Computed values

Mn8Cr (#139), keeping the V8Cr lattice | r²SCAN (remark: doubtful) | total magnetic moment per atom: 2.62 μB per atom
In2Al2PSb3 (R3m) | mBEEF (remark: doubtful: it includes the strain energy of another functional's geometry) | E_f: -0.24 eV atom⁻¹